WS₂ [P6₃/mmc, No. 194], +3.6% (0001) biaxial strain; PBE+D3(BJ); energy relative to the unstrained cell: 39.23 meV/atom; mean in-plane stress, positive in tension: 9.576 GPa
CdHgSeTe [P3m1], -2% biaxial strain in the (0001) plane; PBE+D3(BJ); energy relative to the unstrained cell: 5.758 meV/atom; mean in-plane stress, positive in tension: -1.446 GPa
B2 RuAl [Pm-3m], +1% biaxial strain in the (111) plane; PET-MAD-S 1.6 (machine-learned potential); energy relative to the unstrained cell: 3.234 meV/atom; mean in-plane stress, positive in tension: 3.879 GPa
Al₄GaIn₂P₇ [Imm2, No. 44], -1% (001) biaxial strain; MACE-MPA-0 (machine-learned potential); energy relative to the unstrained cell: 1.605 meV/atom; mean in-plane stress, positive in tension: -1.157 GPa
HfO₂ [P4₂/nmc, No. 137], +2.25% (001) biaxial strain; DFT (PBE); energy relative to the unstrained cell: 19.15 meV/atom; mean in-plane stress, positive in tension: 11.89 GPa
ordered ZnS₀.₅Se₀.₅ [P3m1, No. 156], +3% (0001) biaxial strain; PET-OMat-S (machine-learned potential); energy relative to the unstrained cell: 14.95 meV/atom; mean in-plane stress, positive in tension: 3.473 GPa
tetragonal rutile SnO₂, +1.2% (110) biaxial strain; rigid-ion Morse (force field); energy relative to the unstrained cell: 5.352 meV/atom; mean in-plane stress, positive in tension: 5.814 GPa
rhombohedral Sb [R-3m], +1.5% uniaxial strain along [11-20]; DFT (r2SCAN); energy relative to the unstrained cell: 1.403 meV/atom; uniaxial stress, positive in tension: 0.935 GPa
orthorhombic Ca₂Si [Pnma, No. 62], under uniaxial strain of -3% in the [010] direction, other dimensions fixed; DFT (r2SCAN); energy relative to the unstrained cell: 6.506 meV/atom; uniaxial stress, positive in tension: -2.496 GPa
antifluorite K₂O, uniaxial strain ε = +0.8% along [111]; DFT (PBEsol); energy relative to the unstrained cell: 0.077 meV/atom; uniaxial stress, positive in tension: 0.187 GPa
WSTe [P3̄m1, No. 164], biaxially strained by -2.25% in the (0001) plane, cell otherwise fixed; DFT (LDA); energy relative to the unstrained cell: 16.76 meV/atom; mean in-plane stress, positive in tension: -6.009 GPa
rock-salt SnSb [Fm-3m], -1% uniaxial strain along [111]; DFT (PBE); energy relative to the unstrained cell: 0.427 meV/atom
InGaAl2O6 [Cm], -1.5% biaxial strain in the (010) plane; MACE-MPA-0 (machine-learned potential); energy relative to the unstrained cell: 5.003 meV/atom; mean in-plane stress, positive in tension: -4.874 GPa
MgZn5O6 [P3m1], -1.5% biaxial strain in the (10-10) plane; PET-OMAD-S (machine-learned potential); energy relative to the unstrained cell: 2.910 meV/atom; mean in-plane stress, positive in tension: -2.604 GPa
A-type Lu2O3 [P-3m1], +1.6% uniaxial strain along [0001]; DFT (PBE); energy relative to the unstrained cell: 1.368 meV/atom; uniaxial stress, positive in tension: 2.284 GPa
Mo₂WNb [Cmm2, No. 35], uniaxial strain ε = +3% along [100]; PET-OMat-S (machine-learned potential); energy relative to the unstrained cell: 13.90 meV/atom; uniaxial stress, positive in tension: 8.906 GPa